r²SCAN gives a complex of one nitrogen vacancy and 2 hydrogen atoms near the interface of Si3N4 on the polar surfaces of GaN (depth 1.4 Å in a-Si3N4 from interface 2 with the N face (000-1) of GaN) (remark: one site in one model; shallow levels aren't counted; the passivant doesn't stay bonded at the defect) a charge state with minimum formation energy at the GaN VBM of 3 e and a thermodynamically stable charge state at E_F = E_CBM in GaN of 1 e.